Simulation summary

crystal  case  functional  remark  result
hydroxylated α-cristobalite SiO₂(101) (single silanols, 4.9 OH/nm²)  Ge atom (in C10H28GeO2SbSi2; bonded to 2 O and Sb, and to O of the surface) of the adsorbed product of the step O-Ge(OEt)3* + Sb(SiMe3)3 → O-Ge(OEt)2(Sb(SiMe3)2)* + SiMe3(OEt) (earlier: Ge(OEt)4 binds at O-H and loses OEt as EtOH), areal coverage of 0.61 per square nanometer  r2SCAN ΔSCF on r2SCAN+rVV10 geometries  not checked against measurements; a 3p hole stands in for the 3d one; the product may have lower forms; less sure, as electrons probably drifted into a level that the hole pulls down  core-level Ge 3d5/2 binding-energy shift (relative to Ge bonded to 4 O in gaseous Ge(OEt)4) -0.13 eV; final-state (screening) part of the Ge 3d5/2 shift (relative to Ge bonded to 4 O in gaseous Ge(OEt)4) -1.15 eV
clean (111) surface of iridium  Ge atom (bonded to 4 Cl, and to Ir of the surface) of intact adsorbed GeCl4, areal coverage of 0.98 per square nanometer  PBEsol ΔSCF on r2SCAN+rVV10 geometries  not checked against measurements; partly dissociated, with a bond stretched by over 18%; a 3p hole stands in for the 3d one; at best metastable, as a reacted form is lower  core-level Ge 3d5/2 binding-energy shift (relative to Ge bonded to 4 Cl in gaseous GeCl4, after adding the adsorbate-free surface's work function) -3.45 eV